Calculated properties

[a mean-field microkinetic model on RPBE//rev-vdW-DF2 (worse than guessing on published processes)] ALD cycle of NiCp(NO) then HCOOH depositing Ni thermally on Ni(111), doses: 10 Pa for 2 s then 100 Pa for 10 s, with 5 s purges (remark: this model missed its lab check; the model has no sink for the precursor's carbon, so any that stays limits growth; self-limited growth, with solid C favoured): net growth per cycle (GPC) of Ni at 400 °C = 2.3 atoms/nm²